DFT results

Compound & Symmetry & Case & Theory & Remark & Result \\
\hline
BiSbSTe2 & Cm & -2% uniaxial strain along [010] & rVV10 & - & energy relative to the unstrained cell 2.243 meV/atom; uniaxial stress, positive in tension -1.130 GPa \\
monoclinic Au1 La1 O2 S1 & P21, monoclinic & -2.4% biaxial strain in the (001) plane & r2SCAN & - & energy relative to the unstrained cell 6.936 meV/atom; mean in-plane stress, positive in tension -2.328 GPa \\
SnSiO4 & Cmmm & +2% biaxial strain in the (010) plane & OFR2 & - & energy relative to the unstrained cell 17.18 meV/atom; mean in-plane stress, positive in tension 13.22 GPa \\
triclinic As1 Ga4 In2 N1 P4 & P1, triclinic & +1% biaxial strain in the (100) plane, other dimensions held & r2SCAN & - & energy relative to the unstrained cell 2.542 meV/atom; mean in-plane stress, positive in tension 1.938 GPa \\
trigonal C4 Hf1 Nb1 Si2 & P3m1, trigonal & -2.25% biaxial strain in the (0001) plane & MACE-MPA-0 (machine-learned potential) & - & energy relative to the unstrained cell 11.71 meV/atom; mean in-plane stress, positive in tension -6.574 GPa \\
Sb2ScAlO6 & R3m & +1.5% shear strain between [1-100] and [0001] & PET-MAD-S 1.6 (machine-learned potential) & - & energy relative to the unstrained cell 0.184 meV/atom; shear stress 0.345 GPa \\
3R-MoSSe & R3m & +0.75% biaxial strain in the (0001) plane & PET-OMat-S+D3(BJ) (machine-learned potential) & - & energy relative to the unstrained cell 1.372 meV/atom; mean in-plane stress, positive in tension 1.643 GPa \\
PdAl & P213 & -1% biaxial strain in the (001) plane & MEAM (force field) & - & energy relative to the unstrained cell 1.891 meV/atom; mean in-plane stress, positive in tension -2.272 GPa \\
cubic Be1 O2 & Pa-3, cubic & -1% biaxial strain in the (001) plane & r2SCAN+D3(BJ)-ATM & - & energy relative to the unstrained cell 1.623 meV/atom; mean in-plane stress, positive in tension -4.114 GPa \\
rhombohedral Ag1 N1 O3 & R-3c, rhombohedral & +1.5% shear strain between [0001] and [11-20] & r2SCAN & - & energy relative to the unstrained cell 0.103 meV/atom; shear stress 0.168 GPa \\
delafossite CuInO2 & R-3m & +1.2% shear strain between [0001] and [1-100] & r2SCAN+D4+SOC & - & energy relative to the unstrained cell 0.110 meV/atom; shear stress 0.216 GPa \\
Sn3Ge5 & P-4m2 & +1.5% biaxial strain in the (110) plane, other dimensions held & HSE06 & - & energy relative to the unstrained cell 5.037 meV/atom; mean in-plane stress, positive in tension 1.896 GPa \\
zincblende HgSe & F-43m, cubic & -0.5% uniaxial strain along [111] & Stillinger-Weber (force field) & - & energy relative to the unstrained cell 0.131 meV/atom; uniaxial stress, positive in tension -0.297 GPa \\
tetragonal Mg1 O2 Zn1 & P-4m2, tetragonal & -4.5% biaxial strain in the (001) plane, other dimensions held & r2SCAN & - & energy relative to the unstrained cell 49.75 meV/atom; mean in-plane stress, positive in tension -16.04 GPa \\
orthorhombic Ge2 Nb1 Ta1 Zr2 & Immm, orthorhombic & +1.5% biaxial strain in the (001) plane & PET-OMat-S (machine-learned potential) & - & energy relative to the unstrained cell 7.565 meV/atom; mean in-plane stress, positive in tension 4.055 GPa \\
tetragonal Hf1 O4 Si1 & I41/amd, tetragonal & +3% shear strain between [110] and [001] & r2SCAN & - & energy relative to the unstrained cell 3.562 meV/atom; shear stress 3.584 GPa \\
orthorhombic Ge1 Si6 Sn1 & Pmm2, orthorhombic & +3% shear strain between [010] and [001] & PBEsol & - & energy relative to the unstrained cell 3.813 meV/atom; shear stress 1.860 GPa \\
trigonal Al2 Ga1 P3 & P3m1, trigonal & -1.2% biaxial strain in the (0001) plane & r2SCAN & - & energy relative to the unstrained cell 3.969 meV/atom; mean in-plane stress, positive in tension -2.575 GPa \\
monoclinic Cu2 Ga1 In1 Se2 Te2 & C2, monoclinic & -3% biaxial strain in the (001) plane & PET-OMAD-S (machine-learned potential) & - & energy relative to the unstrained cell 13.81 meV/atom; mean in-plane stress, positive in tension -2.963 GPa \\
triclinic As1 S1 Si1 & P-1, triclinic & +1.2% uniaxial strain along [100] & rev-vdW-DF2 & doubtful: it relaxed to a cell whose proportions differ from the given one's by over 8% & energy relative to the unstrained cell 0.254 meV/atom; uniaxial stress, positive in tension 0.279 GPa \\
wurtzite GaN & - & +2.4% uniaxial strain along [1-100], other dimensions held & SOGGA11 & - & energy relative to the unstrained cell 6.582 meV/atom; uniaxial stress, positive in tension 7.895 GPa \\
rhombohedral Ni3 Pt1 & R-3m, rhombohedral & +1.5% shear strain between [1-100] and [0001] & HSE06 & doubtful & energy relative to the unstrained cell -13.79 meV/atom; shear stress 0.754 GPa \\
orthorhombic Pb3 Se1 Te2 & Immm, orthorhombic & +2% biaxial strain in the (001) plane, other dimensions held & SevenNet-l3i5 (machine-learned potential) & - & energy relative to the unstrained cell 7.387 meV/atom; mean in-plane stress, positive in tension 1.682 GPa \\
thortveitite (Sc2Si2O7) & C2/m, monoclinic & +2.4% biaxial strain in the (001) plane & SevenNet-l3i5 (machine-learned potential) & - & energy relative to the unstrained cell 9.297 meV/atom; mean in-plane stress, positive in tension 5.151 GPa \\